At the r2SCAN+rVV10 level, Bi1 Hg1 in P4/mmm, no. 123 (no spin) shows an energy of formation of 0.16 eV per atom.
According to DFT-HSE06, Hf2 Li1 N3 in Cmce, no. 64 has a volume of 14.5 Å³ per atom.
At the DFT-r2SCAN level, TaSe2 in C2/m shows a density of 8.09 g/cm³, an energy above competing phases of 21 meV/atom, a cohesive energy of 5.25 eV/atom and a states at Fermi level of 0.42 per eV per atom. Experimentally, TaSe2 (α) has a density of 8.6 g/cm³.
According to DFT-r2SCAN, Pd1 Pt1 Se2 Sn2 in P2₁, no. 4 has an electronic permittivity of 23.84.
According to DFT-HSE06, Cs3 F7 Pb2 in C2/c, no. 15 has a computed least direct gap of 4.71 eV and a computed band gap with spin-orbit coupling of 3.94 eV.
At the GW (G0W0 from r2SCAN) level, Li3 Mg1 O5 Ta1 in Cm, no. 8 shows a computed band gap of 6.34 eV.
At the r2SCAN+rVV10 level, Ge2 H3 Na1 O1 in R3̄m, no. 166 shows a volume of 14.7 Å³ per atom.
At the r2SCAN+D4 level, ZrBr₃ (zirconium(III) bromide) in P6₃/mcm, no. 193 shows a chroma C* of 21, a lightness L* of 41, a redness a* of 21, a yellowness b* of 3, a reflectance at 633 nm of 28 % and a share of sunlight that a flat surface absorbs of 72 %.
According to r2SCAN+D4, As1 F5 Hg2 O1 in Pm, no. 6 has a net moment of 0.00 μB per atom.
At the r2SCAN+rVV10 level, K2CuGaP2 in Ibam shows a density of 3.53 g/cm³, an energy above competing phases of 60 meV/atom and a cohesive energy of 3.13 eV/atom.
At the DFT-r2SCAN level, Bi1 I1 O2 Sr1 in Cmcm, no. 63 shows an energy of formation of -2.02 eV per atom.
At the r2SCAN+rVV10 level, Ge3 Na2 P3 in C2/m, no. 12 shows a computed band gap of 1.35 eV.
According to r2SCAN+rVV10, Br2 Lu1 in P3̄m1, no. 164 has a least plasma energy over polarisations of 1.00 eV, a share of sunlight that a flat surface absorbs of 52 %, a plasmonic quality −ε1/ε2 at 633 nm of 0.00, a reflectance at 633 nm of 56 % and a share of daylight that a film 10 nm thick passes of 95 %.
According to r2SCAN+rVV10 with independent particles and HSE06's gap, O4 Rb3 Ta1 in Pnma, no. 62 (gap: HSE06, wavelength: 420, thickness: 500) has a spread of the onset of absorption between polarisations of 0.21 eV, an absorption coefficient at 420 nm of 0.00 per μm, a limiting solar efficiency of a film 500 nm thick of 0.0 %, an electronic permittivity by independent particles of 2.77 and a Abbe number of 48.6.
According to DFT-r2SCAN, C4 Ta1 Ti3 in Pm3̄m, no. 221 has a volume of 10.4 Å³ per atom.
According to r2SCAN, for one domain at 0 K, KZn4Sb3O12 in R3 has a size of the longitudinal piezoelectric coefficient d along c of 0.7 pC/N.
According to DFT-r2SCAN, Ga4 Ni3 Si3 in Im3̄m, no. 229 has an energy of formation of -0.11 eV per atom.
According to r2SCAN+rVV10 with independent particles and HSE06's gap, at 589 nm, Br4 C1 Cd2 Se2 in P2/m, no. 10 has a birefringence at 589 nm, if that lies below the direct gap of 0.728 and a refractive index at 589 nm, if that lies below the direct gap of 2.19.
At the DFT-r2SCAN level, Cs1 Er1 Te3 Zn1 in Cmcm, no. 63 shows a density of 5.70 g/cm³ and an energy above competing phases of -26 meV/atom. In experiments on Cs1 Er1 Te3 Zn1 (Cmcm), the density is 5.916 g/cm³ (orthorhombic, 153 K, calculated from X-ray cell).
According to DFT-r2SCAN, F2 K1 Tl1 in R3̄m, no. 166 has a volume of 20.1 Å³ per atom.
According to vdW-DF-cx, rhombohedral BiAlO₃ in R3c, no. 161 has a density of 8.54 g/cm³ and an energy above competing phases of 1 meV/atom. Measurements on it find a density of 8.201 g/cm³ (perovskite, from unit-cell volume).
According to r2SCAN+rVV10, BaAuSnSb in Cmcm has a net moment of 0.00 μB per atom.
According to PBEsol, Reuss's bound at 300 K, Al1 Cu1 Yb1 in P6̄2m, no. 189 has a Reuss bulk modulus at 300 K by PBEsol of 71 GPa.
According to DFT-HSE06, K2 Pb1 Zn1 in Cmcm, no. 63 has a computed band gap of 0.48 eV.